First-principles data

Task: estimate the HSE06 on r2SCAN geometries result for a Zn atom (bonded to 4 O; 3.43 Å from the defect) at interstitial H (charge -1; as a hydroxyl; nearest metals Ga at 2.3 Å, Ga at 2.5 Å, Zn at 2.8 Å, In at 2.9 Å and In at 3.0 Å) in amorphous InGaZnO4 (remark: such values missed their lab check; a learned potential made the glass; it may ionize in a larger cell; metals trap two of the electrons, and in HSE06 such forms are almost never as stable as charge +1; includes a lasting rearrangement of the glass).
Answer: ⁶⁷Zn quadrupolar coupling constant C_Q 24.0 MHz